Simulation summary

When ordered Cd0.5Zn0.5Se0.75Te0.25 (P3m1) is calculated with PBEsol0, the calculated minimum direct band gap is 1.338 eV.
When C18H16Cl2N4Pd (P-1) (at 1 GPa) is calculated with EV93 (remark: doubtful), the conduction-band effective mass is 9.12 mₑ.
We ran DFT-r2SCAN on C16H11N3 (P-1) (remark: doubtful) and found that its conduction-band effective mass is 7.02 mₑ.
We ran DFT-HSE06 on Pb6GeSi5 (P3m1) (on the lattice of Sn6GeSi5) and found that its electronic DOS in a window of about ±0.4 eV centered on the Fermi energy is 0.153 states/eV per atom.
We ran DFT (LDA) on Lu2S2Te (Immm) and found that its volume is 26.2 Å³/atom.
We ran DFT-HSE06 on A15 V3Co (+1% biaxial strain in the (110) plane) and found that its electronic DOS in a window of about ±0.2 eV centered on the Fermi energy is 0.344 states/eV per atom, its E_strained − E_unstrained is 3.132 meV per atom and its average in-plane stress (tensile positive) is 4.162 GPa.
We ran PET-OMAD-S (machine-learned potential) on SrCaAu2Ga2 (P-3m1) (-1% uniaxial strain along [0001]) and found that its volume is 22.4 Å³/atom.
When In2NP (P3m1) (P3m1 order with 12% unlike pairs) is calculated with vdW-DF3-opt2 (remark: doubtful: it includes the strain energy of another functional's geometry), the enthalpy of formation is 0.03 eV/atom.
We ran DFT (LDA) on C6H10N4O (P-1) (at 1 GPa) and found that its calculated band gap E_g is 3.72 eV.
We ran GW (G0W0@r2SCAN) on C20H17ClN2O4 (P1) (at 2 GPa) and found that its calculated minimum direct band gap is 5.441 eV.
When Ba2TlPCl2 (P-6m2) is calculated with DFT-r2SCAN, the calculated band gap E_g is 0.79 eV.
When EuGe2P2 (R-3m) is calculated with rev-vdW-DF2, the volumetric mass density is 5.584 g/cm³, the mean nearest-neighbour (NN) spacing is 2.606 angstrom, the lattice parameter a is 3.883 angstrom, the lattice parameter c is 24.54 angstrom and the Eu-site bond length averaged over the 6 nearest neighbours is 2.924 angstrom.
When Hf2RhCu3Al2 (P3m1) is calculated with DFT (LDA) (remark: doubtful: it includes the strain energy of another functional's geometry), the enthalpy of formation is -0.49 eV/atom.
When CsLi2Br3 (P-4m2) is calculated with r2SCAN-L, the calculated band gap E_g is 5.14 eV.
When C8H7NSe2 (P2_1) is calculated with r2SCAN+D3(BJ), the calculated band gap E_g is 1.16 eV.
We ran AM05 on LaScAl2O6 (P4/mmm) and found that its calculated band gap E_g is 1.98 eV.
When Ta2Mo4C3 (Cm) is calculated with PET-OMat-S (machine-learned potential), the enthalpy of formation is -0.31 eV/atom.
We ran DFT-r2SCAN on In3As2Sb (P-3m1) (+2.4% uniaxial strain along [0001], other dimensions held) and found that its electronic DOS in a window of about ±0.2 eV centered on the Fermi energy is 0.450 states/eV per atom, its E_strained − E_unstrained is 4.119 meV per atom and its longitudinal stress in uniaxial tension (+) or compression (−) is 2.214 GPa.
When Ni2GeO4 (Fd-3m) (+3% uniaxial strain along [110]) is calculated with DFT-HSE06, the magnetization M is 0.57 μ_B/atom.
When C7H8Se (P2_1) is calculated with N12 (remark: doubtful), the conduction-band effective mass is 1.73 mₑ.
We ran r2SCAN+D3(BJ) on ordered W0.25Mo0.75SSe0.5Te0.5 (P3m1) (P3m1 order with 0% unlike pairs) and found that its lattice parameter a is 3.283 angstrom, its lattice parameter c is 25.97 angstrom, its volumetric mass density is 6.941 g/cm³ and its mean nearest-neighbour (NN) spacing is 2.516 angstrom.
We ran DFT-PBEsol on Cs2ZnS2 (Ibam) and found that its conduction-band effective mass is 0.27 mₑ.
We ran MACE-MPA-0 (machine-learned potential) on Pd2Pt2Al (I4/mmm) (+1% uniaxial strain along [100]) and found that its volume is 15.0 Å³/atom.
When C18H4F4N4S4 (P-1) (at 2 GPa) is calculated with r2SCAN+D3(BJ), the directionally averaged hole effective mass (harmonic mean) is 1.382 mₑ.